First-principles data

With MACE-MPA-0 (machine-learned potential), we obtain for Al2NiCu2 [I4/mmm] (remark: without LO-TO splitting) a highest-frequency Γ mode without LO–TO splitting of 335 cm^-1. Calculations on Sn3CoNi12 [P4/mmm] with vdW-DF2 yield a net magnetization of 0.27 μ_B/atom. With PET-OMat-S (machine-learned potential), we obtain for HfVNi4 [Pmmn] a bulk modulus B of 173 GPa. Calculations on Fe7Pd [Pmmm] with r2SCAN yield a V/N of 12.3 A^3/atom. With PET-OMat-S+D3(BJ) (machine-learned potential), we obtain for Y2InGaAl3N7 [Cm] an E_form of -1.09 eV atom⁻¹. Calculations on Ta2TiSi3C6 [P3m1] (+1% biaxial strain in the (11-20) plane) with r2SCAN yield an a-axis lattice constant of 3.229 angstrom, a length of lattice vector c of 16.39 angstrom, a mass density of 6.403 g cm⁻³, an average distance from each atom to its closest neighbor of 1.964 angstrom, a d_min(Ti–first shell) of 1.995 angstrom and a longest Ti–X distance (X = first-shell neighbor) of 2.143 angstrom. Calculations on yttrium(III) sulfide [Fddd] with HSE06 yield a computed lowest direct bandgap of 2.807 eV. Experimentally, Y2S3 (monoclinic, P21/m) has a band gap of 2.58 eV. With LDA, we obtain for VPt2S4Te2 [C2/m] a net magnetization of 0.14 μ_B/atom.